Computed values

an isolated pair of neutral Zn and Ir atoms (lowest electronic state found, spin-unrestricted) was studied in scalar-relativistic r2SCAN, where its net number of unpaired spins (0.35 Å apart) equals 1, its net number of unpaired spins (0.4 Å apart) equals 1, its net number of unpaired spins (0.45 Å apart) equals 1, its net number of unpaired spins (0.5 Å apart) equals 1, its net number of unpaired spins (0.6 Å apart) equals 1 and its net number of unpaired spins (0.7 Å apart) equals 1.

the isolated neutral Br–Cs diatomic system (lowest electronic state found, spin-unrestricted) was studied in scalar-relativistic Hartree-Fock (remark: unlike r2SCAN's), where its net number of unpaired spins (1.4 Å apart) equals 0.00.